Computed values

rev-vdW-DF2 predicts that solid Mo(C8H12Ge)(CO)3 (C8H12Ge has SMILES [CH2-][Ge]([CH3])([CH3])[c]1cc[cH-]c1) (P-1 phase, molecular solid, 4 formula units in each primitive cell) has an average Mo–C bond length of 2.229 Å, an average Mo–Ge bond length of 3.209 Å, an intermolecular d_min(O···H) of 2.42 Å, a shortest intermolecular H···H distance of 2.12 Å, an intermolecular d_min(O···C) of 3.02 Å and an intermolecular d_min(Mo···C) of 4.38 Å.